Simulation summary

vdW-DF-C09 run on Mg4LaY (space group F-43m), (110) biaxial strain, ε = -4.5% (remark: without LO-TO splitting) finished: highest Γ-point phonon frequency = 376 cm^-1
MACE-MPA-0 (machine-learned potential) run on Pt2Au3 (space group R-3m), +1% biaxial strain in the (0001) plane (remark: without LO-TO splitting) finished: highest Γ-point phonon frequency = 142 cm^-1
PET-OMat-S (machine-learned potential) run on Mn3Sn2Al (space group Cmmm) (remark: not the ground state; without LO-TO splitting) finished: highest Γ-point phonon frequency = 271 cm^-1
PET-OMAD-S (machine-learned potential) run on A15 Ti3Pd (remark: without LO-TO splitting) finished: highest Γ-point phonon frequency = 277 cm^-1
HSE06 hybrid DFT run on Zr2SiGeO8 (space group I-4m2) (remark: without LO-TO splitting) finished: highest Γ-point phonon frequency = 982 cm^-1
MACE-MPA-0 (machine-learned potential) run on Ag2Li2SrP2 (space group R-3m) (remark: without LO-TO splitting) finished: highest Γ-point phonon frequency = 382 cm^-1
r2SCAN meta-GGA run on In3P2As (space group P3m1) (remark: without LO-TO splitting) finished: highest Γ-point phonon frequency = 327 cm^-1
HSE06 hybrid DFT run on B2PAs (space group P-4m2), +1.5% biaxial strain in the (100) plane, other dimensions held (remark: without LO-TO splitting) finished: highest Γ-point phonon frequency = 769 cm^-1